- RbCeOSe (Pmm2, orthorhombic), (001) in-plane biaxial strain of +3.6%, no out-of-plane cell relaxation: PBEsol magnetic moment 0.25 μB/atom
- MoVS4 (P-6m2, hexagonal), (0001) in-plane biaxial strain of +1.5%, no out-of-plane cell relaxation: LDA (VWN) magnetic moment 0.00 μB/atom
- MgFe2F8 (I422, tetragonal): PBE+U magnetic moment 0.00 μB/atom
- SrNi3O4 (R-3c, rhombohedral): r2SCAN magnetic moment 0.00 μB/atom
- MgCuW2O8 (P2, monoclinic): TPSS magnetic moment 0.08 μB/atom
- hexagonal FeGe (P6/mmm, hexagonal), sheared by +2.4% between the [0001] and [1-100] axes: PBE magnetic moment 0.69 μB/atom [experiment: unstrained FeGe (B20, P213): saturation moment per atom = 0.5 μB (bulk, field-saturated helimagnet)]
- V2HfMoSe8 (Cmmm, orthorhombic): LDA magnetic moment 0.14 μB/atom
- GdScFe4 (F-43m), at 6 GPa: PBEsol (remark: not the ground state) magnetic moment 2.04 μB/atom
- ZnCo3C (Pm-3m, cubic): PBEsol magnetic moment 0.20 μB/atom
- CdNiCl4 (C2/m), +1.2% uniaxial strain along [010]: LDA+U magnetic moment 0.33 μB/atom
- MnCoNi4Al4 (P4mm): PBE magnetic moment 0.45 μB/atom
- westerveldite (FeAs), (100) in-plane biaxial strain of +1.5%: PBEsol magnetic moment 0.00 μB/atom